SnHfO4 in I41md, at 15 GPa by HSE06@PBE => calculated energy gap 4.69 eV